1. PtCuSn2 in P-3m1, (11-20) surface, 4.1 Å film: MACE-MPA-0 (machine-learned potential) surface energy per unit area 0.77 J m⁻²
2. (100)-oriented PbFCl-type SrFBr surface, 8.3-Å-thick slab: rVV10 (remark: doubtful: it includes the strain energy of another functional's geometry) surface energy per unit area 0.60 J m⁻²
3. (110)-oriented Al1 Cr1 Mo1 surface in #107, 8.8-Å-thick slab: SevenNet-l3i5 (machine-learned potential) surface energy per unit area 1.95 J m⁻²
4. CoAuSi2 in Pmc21, (010) surface, 6.0 Å film: PET-OMat-S (machine-learned potential) surface energy per unit area 1.18 J m⁻²
5. (100)-oriented α-PbO2-type SnO₂ surface in #60, 7.1-Å-thick slab: r2SCAN meta-GGA surface energy per unit area 1.92 J m⁻²
6. (100)-oriented Ge1 Mo1 Si1 surface in #107, 6.6-Å-thick slab: optB88-vdW (remark: doubtful: it includes the strain energy of another functional's geometry) surface energy per unit area 2.25 J m⁻²
7. (110)-oriented thortveitite-type In₂Si₂O₇ surface, 5.2-Å-thick slab: DFT-LDA (remark: doubtful: it includes the strain energy of another functional's geometry) surface energy per unit area 1.35 J m⁻²
8. α-TiO in C2/m, (100) surface, 7.9 Å film: WC (remark: doubtful: it includes the strain energy of another functional's geometry) surface energy per unit area 2.44 J m⁻²
9. (112̄0)-oriented Ba2 O1 S1 surface in #156, 9.2-Å-thick slab: PET-OMAD-S (machine-learned potential) surface energy per unit area 0.19 J m⁻²
10. (010)-oriented Ga1 In2 P3 surface in #44, 6.1-Å-thick slab: r2SCAN meta-GGA surface energy per unit area 0.83 J m⁻²
11. WVO4 in Cmmm, (010) surface, 13.5 Å film: PET-OMAD-S (machine-learned potential) surface energy per unit area 0.96 J m⁻²
12. (112̄0)-oriented Mn1 Ni1 Se1 Te1 surface in #156, 5.8-Å-thick slab: GGA-PBE surface energy per unit area 0.18 J m⁻²
13. (100)-oriented Cu2 La1 Sn2 surface in #129, 6.8-Å-thick slab: r2SCAN meta-GGA (remark: doubtful: it includes the strain energy of another functional's geometry) surface energy per unit area 1.06 J m⁻²
14. (001)-oriented Cu2 Ti1 surface in #63, 10.9-Å-thick slab: GGA-PBEsol surface energy per unit area 1.85 J m⁻²
15. (100)-oriented Rb2 S3 surface in #36, 3.8-Å-thick slab: GGA-PBE surface energy per unit area 0.22 J m⁻²
16. (010)-oriented Mo1 W1 surface in #65, 4.5-Å-thick slab: GGA-PBE surface energy per unit area 2.91 J m⁻²
17. (100)-oriented FeB-type TiSi surface, 9.8-Å-thick slab: PET-MAD-S 1.6 (machine-learned potential) surface energy per unit area 2.66 J m⁻²
18. (112̄0)-oriented Al1 In2 Sb3 surface in #156, 4.5-Å-thick slab: GGA-PBEsol surface energy per unit area 0.41 J m⁻²
19. tetragonal SrHfO3 in I4/mcm, (100) surface, 11.6 Å film: GGA-PBEsol (remark: doubtful: it includes the strain energy of another functional's geometry) surface energy per unit area 1.38 J m⁻²
20. (010)-oriented As2 Ga2 In3 P3 surface in #8, 8.3-Å-thick slab: r2SCAN meta-GGA (remark: doubtful: it includes the strain energy of another functional's geometry) surface energy per unit area 0.65 J m⁻²
21. ramsdellite MnO2 in Pnma, (100) surface, 18.1 Å film: r2SCAN meta-GGA (remark: not the ground state; doubtful: it includes the strain energy of another functional's geometry) surface energy per unit area 1.30 J m⁻²
22. (100)-oriented polar orthorhombic HfO₂ surface in #29, 7.8-Å-thick slab: GGA-PBEsol surface energy per unit area 1.48 J m⁻²
23. (101̄0)-oriented wurtzite GaP surface, 6.6-Å-thick slab: PET-MAD-S 1.6+D3(BJ) (machine-learned potential) surface energy per unit area 0.91 J m⁻² [lab value: GaP (zinc-blende, F-43m): surface energy 1.9 J/m² ((110) face)]
24. cuprite (Cu₂O), (111) surface plane, 7.2-Å-thick slab: MACE-MPA-0 (machine-learned potential) surface energy per unit area 0.79 J m⁻²